DFT results

At the DFT (PBEsol) level, WFe2B4 (#71) shows a volume of 8.1 Å³/atom.